Simulation summary

* HN(CH3)2* on Mo(111): optB88-vdW//rev-vdW-DF2 (remark: the same calculation in rev-vdW-DF2 missed its lab check on binding energies) G_ads (harmonic), 10 Pa, 200 °C -0.13 eV, G_ads (harmonic), 10 Pa, 300 °C 0.11 eV, G_ads (harmonic), 10 Pa, 400 °C 0.34 eV
* CH3CH(CH3)CH(CH3)CH3* on Ru(10-11): optB88-vdW//rev-vdW-DF2 (remark: the same calculation in rev-vdW-DF2 missed its lab check on binding energies) G_ads (harmonic), 10 Pa, 200 °C 0.26 eV, G_ads (harmonic), 10 Pa, 300 °C 0.50 eV, G_ads (harmonic), 10 Pa, 400 °C 0.74 eV